DFT results

* gas-phase ligand exchange ScCp2Cl + GeH4 → ScHCp2 + GeH3Cl: collision-limit rate theory on ωB97M-V//ωB97X-D3(BJ) (remark: not checked against measurements; no saddle was found, and the real rate may be far lower) upper bound on log10(reaction probability per collision) at 100 °C (high-pressure limit) -20.0, upper bound on log10(reaction probability per collision) at 200 °C (high-pressure limit) -15.6, upper bound on log10(reaction probability per collision) at 300 °C (high-pressure limit) -12.8, upper bound on log10(reaction probability per collision) at 400 °C (high-pressure limit) -10.7
* reaction of Zr(NH2)2F2 with NH3 to form Zr(NH2)3F and HF in the gas phase: collision-limit rate theory on ωB97M-V//ωB97X-D3(BJ) (remark: this method missed its lab check on rates; no saddle was found, and the real rate may be far lower) upper bound on log10(reaction probability per collision) at 100 °C (high-pressure limit) -16.7, upper bound on log10(reaction probability per collision) at 200 °C (high-pressure limit) -13.2, upper bound on log10(reaction probability per collision) at 300 °C (high-pressure limit) -11.0, upper bound on log10(reaction probability per collision) at 400 °C (high-pressure limit) -9.3
* reaction of YCl3 with HI to form YCl2I and HCl in the gas phase: collision-limit rate theory on ωB97M-V//ωB97X-D3(BJ) (remark: this method missed its lab check on rates; no saddle was found, and the real rate may be far lower) upper bound on log10(reaction probability per collision) at 100 °C (high-pressure limit) -0.9, upper bound on log10(reaction probability per collision) at 200 °C (high-pressure limit) -0.7, upper bound on log10(reaction probability per collision) at 300 °C (high-pressure limit) -0.6, upper bound on log10(reaction probability per collision) at 400 °C (high-pressure limit) -0.5
* the gas-phase ligand exchange TaHI4 + BH3 → TaH2I3 + BH2I: collision-limit rate theory on ωB97M-V//ωB97X-D3(BJ) (remark: not checked against measurements; no saddle was found, and the real rate may be far lower; the pair may be trapped as a complex) upper bound on log10(reaction probability per collision) at 100 °C (high-pressure limit) -6.8, upper bound on log10(reaction probability per collision) at 200 °C (high-pressure limit) -5.1, upper bound on log10(reaction probability per collision) at 300 °C (high-pressure limit) -4.0, upper bound on log10(reaction probability per collision) at 400 °C (high-pressure limit) -3.2
* reaction of Hf(NH2)3I with NH3 to form Hf(NH2)4 and HI in the gas phase: collision-limit rate theory on ωB97M-V//ωB97X-D3(BJ) (remark: this method missed its lab check on rates; no saddle was found, and the real rate may be far lower) upper bound on log10(reaction probability per collision) at 100 °C (high-pressure limit) -13.4, upper bound on log10(reaction probability per collision) at 200 °C (high-pressure limit) -10.5, upper bound on log10(reaction probability per collision) at 300 °C (high-pressure limit) -8.6, upper bound on log10(reaction probability per collision) at 400 °C (high-pressure limit) -7.2
* ligand redistribution CuI(g) + AlH(CH3)2(g) → CuH(g) + Al(CH3)2I(g): collision-limit rate theory on ωB97M-V//ωB97X-D3(BJ) (remark: not checked against measurements; no saddle was found, and the real rate may be far lower; the pair may be trapped as a complex) upper bound on log10(reaction probability per collision) at 100 °C (high-pressure limit) -1.0, upper bound on log10(reaction probability per collision) at 200 °C (high-pressure limit) -0.9, upper bound on log10(reaction probability per collision) at 300 °C (high-pressure limit) -0.9, upper bound on log10(reaction probability per collision) at 400 °C (high-pressure limit) -0.8